Simulation summary

compound & theory & remark & hopping diffusion barrier in the easiest direction [eV] & hopping diffusion barrier in the second easiest direction [eV] & barrier for exchange with a surface atom [eV] \\
\hline
one adsorbed Co atom on an Cu(110) substrate & r2SCAN+rVV10 & this method missed its lab check on barriers & 0.352 & 1.486 & 0.358 \\